DFT results

| compound | symmetry | system | theory | remark | defect formation energy [eV] |
|---|---|---|---|---|---|
| trigonal Ca1 In1 Zn1 | P31m | neutral In vacancy (next to 6 Ca and 3 Zn), 27-atom cell, from the pure elements | r2SCAN+rVV10 | - | 0.84 |
| tetragonal Ca1 Pd3 Sb4 Sr2 | P$\bar{4}$m2 | neutral Sb-on-Pd antisite defect (5-fold site), 30-atom cell, from the pure elements | DFT (r2SCAN) | - | 2.29 |
| InGaAl2N4 | I-42m | neutral Ga-on-Al antisite, 32-atom cell, from the pure elements | DFT (r2SCAN) | - | 1.91 |
| monoclinic Pt1 Se1 Te1 | P2$_{1}$/m | neutral Pt-on-Te antisite defect, 24-atom cell, from the pure elements | DFT (LDA) | doubtful: it includes the strain energy of another functional's geometry | 1.33 |
| filled skutterudite Fe4NdP12 | - | neutral missing Fe atom (VFe), vs. pure elements, 34 atoms/cell | DFT (PBEsol) | - | 4.13 |
| ScInGaN3 | C2/m | neutral H interstitial, 24-atom cell, from the pure elements | hybrid DFT (HSE06) | doubtful: it includes the strain energy of another functional's geometry | 2.21 |
| RbKPb2I6 | R3 | neutral H interstitial, 30-atom cell, from the pure elements | DFT (LDA) | doubtful: it includes the strain energy of another functional's geometry | 1.89 |
| rhombohedral Al2 Ba2 Ca1 Pt7 | R$\bar{3}$m | neutral Pt-on-Al antisite defect, 48-atom cell, from the pure elements | r2SCAN+rVV10 | doubtful | 2.05 |
| cubic Co5 Nb1 | F$\bar{4}$3m | neutral Co vacancy (6-fold site), 24-atom cell, Nb-rich | DFT (r2SCAN) | doubtful: it includes the strain energy of another functional's geometry | 0.78 |
| triclinic As4 Ba2 In2 Sr1 | P$\bar{1}$ | neutral Ba vacancy, 36-atom cell, from the pure elements | rev-vdW-DF2 | doubtful: it includes the strain energy of another functional's geometry | 3.75 |
| tetragonal Co1 Fe4 Ni1 Pd2 | P4/mmm | neutral N interstitial, 32-atom cell, from the pure elements | DFT (r2SCAN) | - | -0.23 |
| SmC3O6H3 | #160 | neutral O_i, vs. pure elements, 26 atoms/cell | hybrid DFT (HSE06) | doubtful: it includes the strain energy of another functional's geometry | -4.69 |
| monoclinic S4 Se3 Sn4 Te1 | Pm | neutral S vacancy (site 3 of 4), 24-atom cell, from the pure elements | rev-vdW-DF2 | doubtful: it includes the strain energy of another functional's geometry | 1.13 |
| tetragonal Ba4 C2 Cu1 Na1 O10 | I$\bar{4}$2m | neutral interstitial O, 36-atom cell, from the pure elements | SCAN+rVV10 | doubtful: it includes the strain energy of another functional's geometry | 0.81 |
| monoclinic Ni1 Sb4 Sn1 Zr10 | C2 | neutral Zr vacancy (15-fold site), 32-atom cell, from the pure elements | DFT (r2SCAN) | - | 2.25 |
| monoclinic Al1 In4 N6 Sc1 | C2 | neutral In vacancy (site 3 of 4), 36-atom cell, from the pure elements | BLYP | doubtful: it includes the strain energy of another functional's geometry | 5.05 |